Relaxed structures from a DFT study of these cases:
- N on O's site with added H near the interface of amorphous Al2O3 on β-Ga2O3(-201)
- N on O's site near the interface of amorphous Al2O3 on β-Ga2O3(-201)

They can include metastable forms and reference structures, such as a clean host or a free molecule. Learned potentials proposed many of the starting structures, and made any amorphous part.

A periodic cell (Al48Ga60HNO161, charge +5, net moment 1 μB), relaxed in HSE06:
271
Lattice="10.5862 0 0 0.3246 10.5813 0 0 0 25.3893" pbc="T T T"
Ga 5.99 8.653 0.116
Ga 3.712 6.624 0.184
Ga 9.917 2.24 0.305
Ga 7.856 0.114 0.389
Ga 1.738 4.202 0.415
O 3.412 4.827 0.829
O 5.47 6.913 0.786
O 7.635 9.049 1.034
O 1.029 2.64 1.066
O 6.264 3.975 1.137
O 0.437 5.473 1.068
O 8.427 6.074 1.147
O 4.806 9.912 1.106
O 9.625 0.441 1.157
O 3.931 1.879 1.223
O 6.695 1.382 1.282
O 2.648 7.642 1.275
O 10.51 8.46 1.308
O 1.886 10.394 1.289
O 8.893 3.321 1.457
Ga 6.497 5.837 1.953
Ga 4.377 3.722 2.055
Ga 8.735 7.988 2.147
Ga 3.245 9.236 2.103
Ga 2.127 1.559 2.176
Ga 1.071 7.137 2.19
Ga 5.115 0.752 2.372
Ga 7.306 2.862 2.44
Ga 9.42 4.915 2.448
Ga 10.881 10.063 2.582
O 4.994 5.261 3.111
O 7.175 7.298 3.121
O 2.813 3.159 3.162
O 9.928 6.679 3.243
O 3.366 0.344 3.272
O 5.55 2.482 3.329
O 7.718 4.58 3.358
O 2.093 6.015 3.443
O 4.297 8.16 3.417
O 1.528 8.79 3.37
O 0.686 1.024 3.457
O 9.294 9.42 3.458
O 10.564 3.938 3.579
O 6.457 10.227 3.556
O 8.335 1.768 3.66
Ga 3.821 6.451 3.874
Ga 6.022 8.468 3.89
Ga 10.07 2.244 3.985
Ga 1.713 4.325 4.017
Ga 7.82 0.079 4.081
Ga 3.247 0.462 5.091
Ga 9.798 6.826 5.084
Ga 5.395 2.626 5.154
Ga 7.611 4.723 5.17
Ga 1.435 8.894 5.176
O 4.918 0.951 5.765
O 7.067 3.062 5.823
O 9.295 5.176 5.766
O 3.692 6.561 5.846
O 0.857 7.266 5.773
O 5.875 8.598 5.83
O 3.086 9.409 5.786
O 9.994 2.361 5.889
O 4.251 3.823 5.907
O 1.538 4.465 5.924
O 6.468 5.909 5.935
O 8.639 7.993 5.933
O 10.831 10.104 5.912
O 7.639 0.296 6.004
O 2.151 1.655 5.96
Ga 8.342 2.038 6.719
Ga 6.226 10.235 6.697
Ga 0.587 1.069 6.838
Ga 2.706 3.223 6.9
Ga 4.903 5.359 6.853
Ga 1.947 6.184 6.88
Ga 7.109 7.39 6.939
Ga 4.111 8.267 6.899
Ga 9.288 9.505 6.874
Ga 10.361 4.137 6.975
O 9.327 0.701 7.842
O 7.478 9.217 7.913
O 0.92 2.866 7.97
O 8.753 3.466 7.992
O 3.179 4.951 8.018
O 0.43 5.628 8.048
O 5.313 7.123 7.958
O 2.589 7.686 7.971
O 4.752 9.941 7.952
O 1.5 0.036 8.208
O 3.773 2.24 8.189
O 5.916 4.308 8.184
O 8.141 6.359 8.23
O 10.287 8.537 8.254
Ga 3.2 0.574 8.694
Ga 1.464 8.874 8.747
Ga 7.61 4.695 8.802
Ga 9.83 6.819 8.804
O 6.958 1.683 9.246
Ga 4.694 3.444 9.196
H 5.483 10.14 9.392
Ga 9.651 0.413 9.577
Ga 0.736 3.092 9.821
Ga 2.776 5.287 9.83
Ga 5.101 7.187 9.826
Ga 7.415 9.15 9.766
N 7.799 1.831 9.989
O 5.99 10.247 10.238
O 2.486 3.522 10.341
O 4.574 5.472 10.344
O 0.28 1.393 10.398
O 6.835 7.539 10.363
O 8.993 9.769 10.422
O 3.072 0.611 10.554
O 3.95 8.371 10.626
O 1.197 9.141 10.582
O 10.169 4.263 10.668
O 7.437 4.737 10.7
O 1.708 6.454 10.654
O 9.613 7.006 10.67
O 5.193 2.891 10.845
Ga 1.357 0.289 11.596
Ga 4.567 9.978 11.623
Ga 0.216 5.826 11.706
Ga 7.81 6.682 11.741
Ga 2.406 7.914 11.709
Ga 10.059 8.708 11.708
Ga 3.475 2.437 11.761
Ga 8.65 3.899 11.901
Ga 5.594 4.543 11.854
O 1.881 1.851 12.566
O 2.802 9.62 12.65
O 10.671 10.301 12.562
O 7.463 0.429 12.656
O 4.535 1.058 12.655
O 9.626 2.568 12.726
O 6.229 6.114 12.678
O 8.454 8.222 12.658
Ga 6.183 1.725 12.816
O 4.037 3.975 12.8
O 1.232 4.713 12.834
O 9.058 5.537 12.809
O 0.639 7.581 12.807
O 5.656 8.911 12.782
O 6.954 3.393 12.975
O 3.402 6.854 12.96
Ga 9.17 0.88 13.261
Ga 0.741 3.028 13.352
Ga 2.866 5.19 13.534
Ga 5.078 7.322 13.512
Ga 7.296 9.365 13.459
Al 2.681 9.795 14.425
Al 0.504 7.739 14.65
Al 9.114 5.682 14.651
O 6.179 1.719 14.807
O 4.329 10.071 14.933
Al 6.981 3.406 15.023
O 8.669 4.041 15.049
O 1.191 0.33 15.108
O 8.951 0.95 15.063
O 10.751 6.083 15.128
O 0.69 2.973 15.156
O 2.068 8.342 15.212
O 5.646 4.564 15.336
O 2.821 5.108 15.323
O 7.921 6.793 15.343
O 7.143 9.607 15.272
Al 4.587 1.081 15.363
O 5.262 7.413 15.353
O 9.873 8.835 15.385
O 3.42 2.357 15.569
Al 7.345 0.725 16.017
Al 6.367 6.143 15.991
Al 1.69 1.76 16.102
Al 10.469 10.443 16.086
Al 9.712 2.977 16.169
Al 3.989 3.985 16.211
Al 5.38 9.067 16.248
Al 1.382 5.3 16.525
Al 8.38 8.367 16.473
O 7.653 2.546 16.642
O 5.238 0.379 16.898
O 10.512 1.516 17.006
Al 2.185 8.469 17.053
O 10.548 4.27 17.196
O 8.579 10.359 17.242
O 3.818 9.116 17.34
O 1.399 6.911 17.362
O 6.669 8.268 17.393
O 2.688 4.365 17.527
O 6.893 5.347 17.452
O 0.843 9.604 17.455
O 2.316 1.087 17.645
O 5.087 3.526 17.73
O 9.233 7.263 17.722
Al 3.785 0.203 18.043
Al 6.928 3.456 18.099
Al 8.221 5.957 18.409
Al 0.607 0.563 18.454
Al 0.26 7.426 18.728
Al 3.843 4.172 18.809
Al 7.928 0.509 18.904
Al 10.253 4.109 18.933
O 8.488 4.217 18.881
O 6.756 1.881 19.101
Al 6.659 8.312 19.195
O 9.537 0.859 19.47
O 10.634 5.769 19.569
O 2.123 7.914 19.615
O 4.403 0.464 19.68
O 4.234 5.614 19.695
O 0.557 2.896 19.824
O 7.513 6.823 19.771
O 4.954 8.383 19.75
O 7.699 9.634 19.782
O 1.282 0.142 19.988
O 3.544 2.943 20.022
O 10.313 8.586 19.961
Al 5.291 2.066 20.244
Al 3.634 7.213 20.155
Al 1.998 3.067 20.824
Al 1.299 9.106 20.827
Al 4.432 9.745 20.84
Al 0.042 1.266 20.94
O 5.875 3.72 20.912
Al 9.085 9.394 21.032
Al 5.06 5.298 21.341
Al 0.346 5.801 21.319
Al 7.998 6.419 21.441
O 1.696 4.655 21.656
O 9.267 5.18 21.841
O 4.114 6.86 21.833
O 2.945 9.403 21.793
O 5.483 1.464 21.936
O 10.575 10.238 21.866
O 1.587 1.827 21.957
O 0.923 7.3 22.006
O 8.679 7.929 22.015
O 6.423 6.21 22.109
O 5.576 9.313 22.105
O 9.5 2.164 22.183
O 8.178 10.514 22.286
Al 5.647 3.118 22.723
O 4.319 4.364 22.722
Al 6.202 0.058 22.75
Al 5.503 7.629 22.838
Al 8.922 3.684 22.884
Al 2.69 4.745 23.148
Al 9.273 0.626 23.2
O 7.227 3.673 23.462
Al 3.134 9.383 23.575
Al 1.773 1.703 23.677
Al 1.02 7.338 23.733
Al 8.651 8.21 23.765
O 6.935 7.93 24.014
O 3.085 0.512 24.099
O 2.097 3.392 24.133
O 2.243 6.104 24.215
O 4.301 8.144 24.212
O 0.258 1.004 24.33
O 9.915 6.985 24.268
O 1.549 8.926 24.259
O 5.303 2.398 24.376
O 9.775 4.062 24.419
O 9.434 9.695 24.389
O 6.251 10.488 24.508
O 8.282 1.647 24.663
Al 4.528 0.961 25.109
Al 6.85 2.857 25.094
Al 9.627 5.587 25.287
Al 0.488 9.927 25.38

A periodic cell (Al48Ga60HNO161, charge +5, net moment 1 μB), relaxed in HSE06:
271
Lattice="10.5862 0 0 0.3246 10.5813 0 0 0 25.3893" pbc="T T T"
Al 0.475 9.947 0.022
Ga 5.984 8.693 0.112
Ga 3.695 6.665 0.187
Ga 7.856 0.149 0.446
Ga 9.899 2.271 0.351
Ga 1.702 4.244 0.414
O 3.389 4.865 0.795
O 5.462 6.953 0.769
O 7.611 9.085 1.048
O 1.012 2.683 1.082
O 6.236 4.006 1.144
O 0.414 5.526 1.054
O 4.779 9.947 1.126
O 9.613 0.478 1.191
O 3.907 1.917 1.239
O 8.406 6.124 1.158
O 6.669 1.415 1.293
O 2.631 7.684 1.27
O 10.502 8.499 1.315
O 1.871 10.429 1.306
O 8.867 3.366 1.467
Ga 6.476 5.882 1.965
Ga 4.353 3.769 2.054
Ga 3.231 9.269 2.129
Ga 2.114 1.603 2.203
Ga 1.062 7.173 2.2
Ga 8.719 8.024 2.163
Ga 5.099 0.787 2.397
Ga 7.287 2.9 2.46
Ga 9.399 4.954 2.46
Ga 10.878 10.101 2.615
O 4.969 5.306 3.1
O 7.156 7.336 3.133
O 2.801 3.21 3.161
O 9.92 6.72 3.246
O 3.359 0.391 3.301
O 5.54 2.515 3.349
O 7.697 4.616 3.373
O 2.089 6.048 3.438
O 4.29 8.192 3.427
O 1.528 8.828 3.387
O 0.677 1.07 3.474
O 9.283 9.455 3.467
O 10.552 3.971 3.578
O 6.454 10.263 3.572
O 8.327 1.798 3.663
Ga 3.811 6.487 3.906
Ga 6.011 8.508 3.917
Ga 10.056 2.283 4.021
Ga 1.697 4.365 4.033
Ga 7.816 0.113 4.117
Ga 3.265 0.503 5.127
Ga 9.807 6.869 5.094
Ga 5.42 2.643 5.178
Ga 7.614 4.748 5.194
Ga 1.458 8.925 5.204
O 4.945 0.971 5.802
O 9.302 5.216 5.754
O 0.876 7.288 5.767
O 3.115 9.442 5.8
O 9.999 2.39 5.913
O 7.088 3.08 5.853
O 1.548 4.488 5.928
O 3.704 6.591 5.86
O 8.646 8.031 5.947
O 5.886 8.626 5.858
O 10.858 10.138 5.939
O 7.662 0.311 6.029
O 2.18 1.693 6.007
O 4.287 3.826 5.969
O 6.466 5.917 5.977
Ga 6.257 10.258 6.742
Ga 8.348 2.066 6.797
Ga 0.603 1.105 6.883
Ga 4.892 5.38 6.916
Ga 1.951 6.223 6.923
Ga 7.12 7.413 6.947
Ga 4.118 8.291 6.925
Ga 9.311 9.54 6.904
Ga 2.729 3.271 6.955
Ga 10.387 4.17 6.954
O 9.373 0.741 7.865
O 7.49 9.24 7.948
O 0.964 2.891 7.984
O 8.825 3.539 7.982
O 3.158 5.009 7.995
O 0.426 5.652 8.034
O 5.317 7.133 7.981
O 2.582 7.751 7.972
O 4.798 9.949 8.011
O 1.538 0.063 8.232
O 3.817 2.213 8.239
O 10.299 8.538 8.239
O 5.956 4.355 8.254
O 8.146 6.404 8.252
Ga 3.218 0.549 8.722
O 6.871 1.734 8.794
Ga 7.68 4.724 8.814
Ga 9.847 6.84 8.795
Ga 1.438 8.926 8.76
Ga 5.219 2.948 9.062
H 5.54 10.245 9.487
Ga 9.398 0.646 9.669
N 7.639 1.728 9.771
Ga 0.736 3.081 9.824
Ga 2.932 5.168 9.844
Ga 5.146 7.191 9.843
Ga 7.438 9.18 9.799
O 6.026 10.297 10.348
O 0.254 1.384 10.407
O 2.465 3.468 10.391
O 4.654 5.513 10.432
O 6.864 7.572 10.403
O 9.048 9.741 10.411
O 3.124 0.635 10.611
O 3.976 8.373 10.624
O 1.25 9.102 10.619
O 10.179 4.253 10.672
O 7.467 4.753 10.706
O 1.808 6.353 10.658
O 9.664 6.99 10.671
O 5.309 2.742 10.878
Ga 1.327 0.266 11.61
Ga 4.538 9.921 11.64
Ga 3.427 2.439 11.715
Ga 0.28 5.795 11.677
Ga 7.871 6.683 11.746
Ga 2.433 7.86 11.677
Ga 10.1 8.705 11.693
Ga 5.649 4.589 11.826
Ga 8.687 3.897 11.904
Ga 6.256 1.76 12.329
O 7.497 0.445 12.625
O 1.903 1.802 12.618
O 10.675 10.289 12.605
O 9.655 2.544 12.723
O 4.077 3.958 12.719
O 6.302 6.116 12.713
O 8.501 8.224 12.66
O 2.828 9.606 12.658
O 4.586 1.118 12.8
O 9.105 5.521 12.812
O 0.672 7.549 12.798
O 5.67 8.93 12.795
O 6.989 3.365 12.9
O 1.258 4.681 12.858
O 3.443 6.841 12.958
Ga 9.182 0.881 13.329
Ga 0.754 3.003 13.373
Ga 7.333 9.381 13.42
Ga 2.915 5.166 13.502
Ga 5.12 7.312 13.494
Al 2.702 9.741 14.433
Al 9.148 5.59 14.648
Al 0.521 7.691 14.628
Al 4.565 1.143 14.662
O 6.249 1.662 14.798
O 4.361 10.075 14.921
Al 7 3.305 14.959
O 8.689 3.945 15.007
O 9.003 0.983 15.139
O 0.193 6.031 15.134
O 1.225 0.261 15.158
O 0.705 2.903 15.187
O 2.107 8.264 15.175
O 7.223 9.513 15.243
O 5.683 4.495 15.296
O 2.867 5.05 15.292
O 7.971 6.711 15.344
O 5.304 7.381 15.327
O 3.477 2.302 15.422
O 9.915 8.79 15.417
Al 1.797 1.722 16.03
Al 6.387 6.082 15.95
Al 7.194 0.675 16.096
Al 9.672 2.833 16.17
Al 4.028 3.903 16.159
Al 5.483 9.057 16.187
Al 10.418 10.4 16.174
Al 8.4 8.271 16.424
Al 1.38 5.188 16.468
O 7.677 2.522 16.683
O 5.498 0.217 16.931
Al 2.29 8.371 16.976
O 10.581 1.417 17.122
O 10.502 4.204 17.18
O 1.519 6.807 17.341
O 3.894 9.079 17.278
O 8.616 10.361 17.27
O 6.89 5.316 17.436
O 6.716 8.16 17.356
O 2.631 4.198 17.454
O 0.935 9.476 17.483
O 2.499 1.042 17.569
O 5.053 3.537 17.71
O 9.302 7.219 17.715
Al 4.011 0.174 17.917
Al 6.903 3.463 18.076
Al 0.972 0.465 18.312
Al 8.214 5.947 18.388
Al 0.365 7.354 18.645
Al 3.772 4.141 18.769
Al 7.73 0.472 18.897
Al 10.21 4.09 18.913
O 8.458 4.219 18.908
O 6.654 1.908 19.085
Al 6.576 8.247 19.147
O 4.368 0.458 19.638
O 10.641 5.765 19.559
O 2.002 7.903 19.647
O 4.119 5.594 19.675
O 7.486 6.81 19.735
O 4.868 8.349 19.714
O 0.439 2.845 19.844
O 7.479 9.611 19.777
O 9.107 0.62 19.933
O 10.21 8.619 19.937
O 1.082 0.124 19.967
O 3.455 2.933 20.005
Al 3.546 7.198 20.146
Al 5.214 2.085 20.243
Al 1.913 3.056 20.825
Al 4.42 9.739 20.796
O 5.799 3.733 20.909
Al 10.502 1.267 20.956
Al 1.257 9.128 20.953
Al 8.934 9.685 21.009
Al 5.004 5.312 21.327
Al 0.299 5.805 21.319
Al 7.963 6.497 21.419
O 1.636 4.659 21.653
O 9.22 5.241 21.84
O 4.057 6.872 21.814
O 2.916 9.437 21.77
O 5.4 1.483 21.933
O 1.532 1.803 21.948
O 8.659 8.049 21.912
O 0.841 7.369 21.955
O 10.56 10.221 21.953
O 6.379 6.254 22.067
O 5.527 9.332 22.091
O 9.471 2.201 22.243
O 8.107 10.579 22.385
Al 5.596 3.137 22.729
O 4.277 4.395 22.729
Al 6.111 0.093 22.778
Al 5.465 7.652 22.827
Al 8.876 3.733 22.905
Al 2.644 4.762 23.148
Al 9.243 0.674 23.276
O 7.177 3.693 23.463
Al 3.116 9.415 23.573
Al 1.73 1.723 23.675
Al 0.972 7.382 23.713
Al 8.629 8.299 23.692
O 6.922 7.976 23.973
O 3.047 0.538 24.1
O 2.05 3.413 24.126
O 2.179 6.14 24.173
O 9.865 7.043 24.223
O 4.267 8.156 24.194
O 1.524 8.959 24.243
O 0.231 1.038 24.367
O 5.271 2.406 24.381
O 9.73 4.136 24.42
O 9.41 9.735 24.425
O 6.167 10.495 24.519
O 8.26 1.682 24.702
Al 4.479 0.982 25.138
Al 6.812 2.88 25.109
Al 9.595 5.659 25.283

A periodic cell (Al48Ga60NO161, charge +2, net moment 1 μB), relaxed in r2SCAN:
270
Lattice="10.5862 0 0 0.3246 10.5813 0 0 0 25.3893" pbc="T T T"
Al 0.467 9.941 0.019
Ga 5.977 8.677 0.116
Ga 3.685 6.654 0.193
Ga 9.893 2.261 0.336
Ga 7.841 0.134 0.42
Ga 1.702 4.236 0.428
O 3.388 4.854 0.83
O 5.452 6.938 0.79
O 0.999 2.677 1.098
O 0.404 5.514 1.078
O 7.601 9.077 1.064
O 4.777 9.94 1.12
O 9.603 0.467 1.191
O 3.901 1.906 1.247
O 6.229 4.003 1.165
O 8.393 6.11 1.168
O 6.667 1.408 1.3
O 2.62 7.678 1.28
O 10.49 8.489 1.322
O 1.866 10.426 1.314
O 8.851 3.36 1.456
Ga 6.471 5.866 1.988
Ga 4.352 3.754 2.078
Ga 3.223 9.264 2.143
Ga 2.102 1.595 2.216
Ga 1.051 7.168 2.222
Ga 8.71 8.015 2.173
Ga 5.096 0.776 2.408
Ga 7.29 2.88 2.478
Ga 9.397 4.936 2.477
Ga 10.857 10.101 2.622
O 4.965 5.293 3.13
O 7.153 7.323 3.149
O 2.795 3.194 3.181
O 3.352 0.379 3.307
O 9.905 6.711 3.26
O 5.535 2.508 3.36
O 7.692 4.597 3.391
O 2.081 6.032 3.437
O 4.291 8.181 3.415
O 1.509 8.821 3.394
O 0.665 1.06 3.492
O 9.274 9.443 3.487
O 10.544 3.944 3.591
O 6.458 10.254 3.57
O 8.329 1.778 3.667
Ga 3.8 6.482 3.924
Ga 6.008 8.501 3.936
Ga 10.047 2.263 4.096
Ga 1.689 4.352 4.057
Ga 7.812 0.103 4.166
Ga 3.232 0.511 5.144
Ga 9.768 6.889 5.117
Ga 5.408 2.64 5.196
Ga 7.597 4.735 5.221
Ga 1.408 8.942 5.219
O 4.93 0.961 5.792
O 9.287 5.221 5.755
O 0.856 7.284 5.757
O 5.881 8.629 5.848
O 3.088 9.429 5.761
O 7.076 3.066 5.886
O 1.526 4.49 5.937
O 6.443 5.934 5.947
O 3.679 6.597 5.857
O 2.126 1.714 5.972
O 9.95 2.396 5.966
O 4.258 3.832 5.952
O 8.618 8.065 5.961
O 10.82 10.159 5.955
O 7.64 0.321 6.06
Ga 6.235 10.256 6.78
Ga 0.587 1.11 6.95
Ga 8.296 2.061 6.944
Ga 4.87 5.39 6.918
Ga 1.923 6.228 6.941
Ga 4.085 8.31 6.932
Ga 2.714 3.254 6.977
Ga 10.37 4.17 6.967
Ga 7.087 7.432 6.96
Ga 9.277 9.571 6.976
O 9.382 0.746 7.923
O 0.961 2.891 7.993
O 8.832 3.584 8.015
O 3.136 5.004 7.99
O 0.4 5.662 8.036
O 5.298 7.126 7.961
O 2.554 7.753 7.975
O 7.457 9.281 7.984
O 4.764 9.87 7.953
O 1.594 0.055 8.219
O 3.822 2.156 8.185
O 5.934 4.377 8.21
O 8.124 6.431 8.232
O 10.304 8.531 8.224
Ga 3.301 0.481 8.777
O 6.952 1.836 8.817
Ga 7.646 4.756 8.8
Ga 9.821 6.856 8.809
Ga 1.424 8.952 8.779
Ga 5.29 2.862 8.938
Ga 9.266 0.775 9.762
Ga 0.731 3.073 9.845
Ga 5.128 7.25 9.829
Ga 2.93 5.174 9.852
Ga 7.289 9.371 9.857
N 7.615 1.777 10.009
O 0.257 1.375 10.398
O 2.445 3.483 10.392
O 4.637 5.58 10.423
O 6.826 7.678 10.392
O 9.015 9.748 10.388
O 3.085 0.653 10.624
O 1.791 6.372 10.644
O 3.957 8.442 10.588
O 1.231 9.108 10.63
O 6.082 10.553 10.59
O 10.158 4.263 10.652
O 7.456 4.842 10.668
O 9.637 6.994 10.672
O 5.184 2.842 10.754
Ga 1.322 0.282 11.619
Ga 4.571 9.97 11.638
Ga 6.335 1.52 11.671
Ga 3.446 2.45 11.71
Ga 0.259 5.812 11.687
Ga 7.841 6.704 11.706
Ga 2.428 7.888 11.672
Ga 10.06 8.738 11.682
Ga 5.628 4.564 11.755
Ga 8.655 3.887 11.85
O 1.911 1.82 12.626
O 10.667 10.304 12.608
O 7.501 0.469 12.727
O 4.674 1.187 12.726
O 9.648 2.564 12.722
O 6.939 3.291 12.708
O 4.07 3.985 12.714
O 6.297 6.089 12.689
O 8.485 8.216 12.662
O 2.841 9.619 12.667
O 1.252 4.691 12.844
O 9.084 5.493 12.81
O 0.66 7.551 12.789
O 5.653 8.913 12.812
O 3.437 6.854 12.937
Ga 9.177 0.901 13.351
Ga 0.749 3.014 13.377
Ga 7.32 9.395 13.417
Ga 2.906 5.182 13.496
Ga 5.126 7.288 13.487
Al 2.757 9.746 14.449
Al 4.626 1.221 14.545
Al 6.866 3.39 14.554
Al 0.539 7.668 14.624
Al 9.115 5.543 14.654
O 4.418 10.156 14.924
O 6.269 1.764 14.955
O 8.538 3.897 15.022
O 1.258 0.269 15.127
O 10.758 5.999 15.121
O 9.045 0.994 15.167
O 0.676 2.919 15.189
O 5.649 4.55 15.199
O 2.142 8.251 15.169
O 7.228 9.53 15.244
O 2.846 5.077 15.291
O 7.974 6.714 15.325
O 5.3 7.391 15.319
O 3.482 2.331 15.351
O 9.95 8.779 15.396
Al 6.401 6.095 15.942
Al 1.809 1.734 16.009
Al 7.258 0.706 16.128
Al 4.032 3.91 16.112
Al 9.609 2.761 16.21
Al 5.524 9.079 16.175
Al 10.468 10.376 16.174
Al 8.43 8.319 16.445
Al 1.34 5.186 16.477
O 5.594 0.171 17.032
O 7.925 2.316 16.999
Al 2.313 8.337 16.991
O 0.072 1.402 17.112
O 10.454 4.194 17.176
O 8.682 10.236 17.238
O 1.473 6.807 17.349
O 6.718 8.11 17.337
O 3.923 9.076 17.261
O 2.621 4.183 17.443
O 6.915 5.261 17.396
O 1.007 9.491 17.444
O 2.567 1.06 17.543
O 5.071 3.525 17.656
O 9.283 7.203 17.704
Al 4.057 0.17 17.923
Al 6.952 3.413 18.088
Al 1.04 0.456 18.293
Al 8.199 5.94 18.373
Al 3.793 4.118 18.732
Al 0.301 7.419 18.701
Al 7.771 0.516 18.852
Al 10.201 4.096 18.919
O 8.447 4.245 18.979
O 6.615 1.905 19.148
Al 6.603 8.261 19.123
O 10.679 5.742 19.554
O 2.089 7.909 19.613
O 4.357 0.444 19.667
O 4.162 5.563 19.663
O 7.465 6.799 19.726
O 4.904 8.337 19.717
O 7.526 9.618 19.723
O 0.455 2.861 19.848
O 9.133 0.679 19.897
O 10.286 8.583 19.927
O 1.155 0.17 19.956
O 3.48 2.931 20
Al 3.589 7.173 20.123
Al 5.208 2.06 20.277
Al 1.93 3.056 20.814
Al 1.223 9.102 20.848
Al 4.401 9.712 20.798
Al 10.52 1.266 20.91
Al 9.048 9.589 20.88
O 5.811 3.713 20.96
Al 5.024 5.293 21.336
Al 0.319 5.812 21.304
Al 7.978 6.484 21.399
O 1.656 4.648 21.663
O 9.237 5.228 21.845
O 4.075 6.853 21.808
O 2.902 9.42 21.769
O 8.642 8.019 21.929
O 10.594 10.23 21.93
O 5.398 1.468 21.976
O 1.563 1.815 21.953
O 0.903 7.314 21.999
O 6.4 6.23 22.082
O 5.527 9.312 22.095
O 9.49 2.199 22.244
O 8.139 10.533 22.332
Al 6.153 0.059 22.751
Al 5.606 3.13 22.755
O 4.288 4.398 22.764
Al 5.477 7.632 22.825
Al 8.891 3.728 22.897
Al 9.258 0.637 23.215
Al 2.646 4.751 23.158
O 7.193 3.697 23.488
Al 3.102 9.399 23.555
Al 1.739 1.711 23.673
Al 0.979 7.361 23.73
Al 8.625 8.285 23.674
O 6.918 7.957 23.998
O 3.054 0.521 24.107
O 2.062 3.397 24.149
O 2.188 6.115 24.221
O 9.866 7.034 24.247
O 4.265 8.145 24.199
O 1.525 8.942 24.268
O 0.238 1.024 24.367
O 5.273 2.414 24.412
O 9.748 4.121 24.428
O 9.408 9.723 24.419
O 6.201 10.493 24.514
O 8.257 1.671 24.698
Al 4.489 0.97 25.136
Al 6.825 2.878 25.128
Al 9.589 5.647 25.294
